Calculated properties

| crystal | space group | method | remark | result |
|---|---|---|---|---|
| HfPt7Ge2 | I4/mmm | DFT (r2SCAN) | - | volume-specific absorption cross-section σ_abs/V of a small sphere in H₂O (400–700 nm) 9.6 μm²/μm³; volume-specific absorption cross-section σ_abs/V of a small sphere in H₂O (700–1350 nm) 4.7 μm²/μm³ |
| Ce₃Ni₁₃B₂ | P6/mmm | DFT (r2SCAN) | - | NN Ni–B separation 2.03 angstrom; shortest Ni–Ni bond length 2.44 angstrom; NN Ce–B separation 2.84 angstrom; NN Ce–Ni separation 2.84 angstrom |
| CaSnGe | Cmcm | DFT (r2SCAN) | - | electronic DOS at the Fermi energy 0.41 per eV per atom |
| Ba₂SrYS₄ | P2/m | r2SCAN+rVV10 | - | spectral position of the reflectivity minimum 720 nm; reflectance at the local minimum of the reflection spectrum 1 % |
| SrCaAgAu | F4̄3m | DFT (r2SCAN) | - | average Bader volume per Sr atom 19.3 Å^3; average Bader volume per Ca atom 15.3 Å^3; average Bader volume per Ag atom 33.1 Å^3; average Bader volume per Au atom 37.4 Å^3 |
| Cr₃NiB₂ | Fmm2 | r2SCAN with spin–orbit coupling | - | Ni orbital moment for magnetization along the a axis 0.003 μ_B; mL(Ni) with spins along the c direction 0.009 μ_B |
| CaSnB | P-6m2 | DFT (r2SCAN) | - | Im ε_inter at ħω = 3 eV 17; Im ε_inter at ħω = 5 eV 9.2 |
| La₂HfO₅ | Cmcm | DFT (r2SCAN) | - | ΔE(VB1–VB2) 0.00 eV |
| Mg3Au2Zn9 | Immm | DFT (r2SCAN) | - | worst-axis ρ0λ 15.1 ×10⁻¹⁶ Ω m² |
| Pd3Au3InAl2 | P-62m | DFT (r2SCAN) | - | electric field gradient (EFG) Vzz at palladium nuclei 5.02 ×10²¹ V/m²; Pd-site field-gradient asymmetry parameter 0.60; Pd quadrupolar coupling constant CQ (absolute value) 80.1 MHz; highest nuclear quadrupole resonance frequency of palladium 22.6 MHz; electric field gradient (EFG) Vzz at indium nuclei 11.1 ×10²¹ V/m²; In-site field-gradient asymmetry parameter 0.00 |
| Ti₂NbZnC | P4/mmm | DFT (r2SCAN) | - | shear modulus 88.4 GPa; E-modulus 226 GPa; lateral contraction ratio ν 0.28; ρ 6.01 g cm⁻³; bulk modulus under hydrostatic loading 171 GPa; universal anisotropic index 0.68 |
| Y₃Al₂Si₄ | C2/m | DFT (r2SCAN) | - | Y 4d orbital occupancy per atom 2.3; DOS-weighted average of E − EF over occupied Y 4d states -2.77 eV; Al 3p orbital occupancy per atom 2.2; DOS-weighted average of E − EF over occupied Al 3p states -4.06 eV; Si 3p orbital occupancy per atom 3.0; DOS-weighted average of E − EF over occupied Si 3p states -4.12 eV |
| Mo₃Cr | Fm3̄m | DFT (r2SCAN) | - | enthalpy of formation 0.12 eV atom⁻¹ |
| NbMn₄P₂ | P4₂/mnm | DFT (r2SCAN) | - | shear modulus 92.0 GPa; E-modulus 230 GPa; lateral contraction ratio ν 0.25; ρ 7.16 g cm⁻³; bulk modulus under hydrostatic loading 153 GPa; universal anisotropic index 0.41 |
| LaYCu₁₀ | Pmmm | DFT (r2SCAN) | - | Im ε_inter at ħω = 3 eV 10; Im ε_inter at ħω = 5 eV 6.7 |
| RhPd2Pt2 | C2/m | DFT (r2SCAN) | - | average Bader charge of Rh 0.23 e; average Bader charge of Pd 0.07 e; average Bader charge of Pt -0.18 e |
| SrLa₄Au₅ | P4/mmm | DFT (r2SCAN) | metallic, and in good metals electrons carry most of the heat | Pugh ratio (K/G) 2.98; longitudinal wave speed cL 3.03 km/s; transverse wave speed cT 1.46 km/s; average speed of sound 1.64 km/s; characteristic Debye temperature Θ 163 K; κ_min 0.37 W/(m·K) |
| SrSn3S4 | Pm | r2SCAN+rVV10 | - | electron DOS effective mass 0.53 m_0; effective density of states at the conduction band edge at 300 K 9.6e+18 cm^-3; energy offset of the second conduction band from the first 0.82 eV; hole effective mass 0.49 m_0; hole DOS effective mass 0.90 m_0; effective density of states in the valence band at 300 K 2.1e+19 cm^-3 |
| NbMo3 | Fm-3m | DFT (r2SCAN) | - | shortest Mo–Mo bond length 2.76 angstrom; NN Nb–Mo separation 2.76 angstrom |
| CdPd₂(PO₄)₂ | Fddd | DFT (r2SCAN) | - | average Bader volume per Cd atom 13.8 Å^3; average Bader volume per Pd atom 17.4 Å^3; average Bader volume per P atom 2.8 Å^3; average Bader volume per O atom 12.8 Å^3 |
| Sc₃HfCu₂ | P4mm | DFT (r2SCAN) | - | bare plasma frequency ωpl 3.15 eV; root mean square (RMS) electron velocity on the Fermi surface 2.80 ×10⁵ m/s; ρλ 15.2 ×10⁻¹⁶ Ω m²; minimum unscreened plasma frequency 2.43 eV; largest intraband plasma frequency 3.45 eV; ρ0λ along the best axis 13.1 ×10⁻¹⁶ Ω m² |
| Ca₂Pd₄AgGa₃ | P4̄m2 | DFT (r2SCAN) | - | volume 18.9 Å^3/atom |
| TlPb2YCl8 | P2/m | r2SCAN+rVV10 shifted to the HSE06 gap | - | threshold energy for direct absorption of 1 per micrometer 4.49 eV; computed absorption onset relative to the band gap 0.47 eV; threshold energy for direct absorption of 10 per micrometer 4.94 eV; direct contribution to the absorption coefficient at 589 nm 0.00 per μm; η_max of an ideal 0.5 μm thick solar cell (direct transitions only) 0.0 % |
| Ba₃SiF | C2/m | r2SCAN+rVV10 | - | C44 12.6 GPa; C55 5.9 GPa; C66 13.6 GPa; C15 -2.2 GPa; C25 3.6 GPa; C35 0.5 GPa |
| CdGa₂Se₃S | P1 | r2SCAN+rVV10 | - | effective mass of electrons at an angle of 22° to [11̄1̄] 0.17 m_0; effective mass of electrons at an angle of 21° to [110] 0.18 m_0; electron m* at 11° relative to the a–b plane normal 0.25 m_0 |
| SrThI₆ | C2/c | r2SCAN+rVV10 | - | enthalpy of formation -1.58 eV atom⁻¹ |
| CsBaVTe₄ | P2₁/m | r2SCAN+rVV10 | - | Ba quadrupolar coupling constant CQ (absolute value) 35.2 MHz; highest nuclear quadrupole resonance frequency of barium 18.2 MHz; electric field gradient (EFG) Vzz at vanadium nuclei -1.57 ×10²¹ V/m²; V-site field-gradient asymmetry parameter 0.11; V quadrupolar coupling constant CQ (absolute value) 1.98 MHz; highest nuclear quadrupole resonance frequency of vanadium 0.424 MHz |
| Sc₆Pd₅Ge | Immm | DFT (r2SCAN) | - | volume 18.0 Å^3/atom |
| Zr₂TiTe₄ | C2/m | r2SCAN+rVV10 | - | Zr 4d orbital occupancy per atom 3.1; DOS-weighted average of E − EF over occupied Zr 4d states -2.57 eV; Ti 3d orbital occupancy per atom 2.9; DOS-weighted average of E − EF over occupied Ti 3d states -1.66 eV; Te 5s orbital occupancy per atom 1.7; DOS-weighted average of E − EF over occupied Te 5s states -11.88 eV |
| WPt2 | I4/mmm | DFT (r2SCAN) | - | bare plasma frequency ωpl 6.79 eV; root mean square (RMS) electron velocity on the Fermi surface 6.67 ×10⁵ m/s; ρλ 7.81 ×10⁻¹⁶ Ω m²; minimum unscreened plasma frequency 4.74 eV; largest intraband plasma frequency 7.61 eV; ρ0λ along the best axis 6.30 ×10⁻¹⁶ Ω m² |
| La₈Y₆Mg | R3̄ | DFT (r2SCAN) | - | NN Y–Mg separation 3.60 angstrom; NN La–Y separation 3.64 angstrom |
| CaAlSiO4F | C2/c | DFT (r2SCAN) | - | r2SCAN Eg w/o SOC 6.18 eV |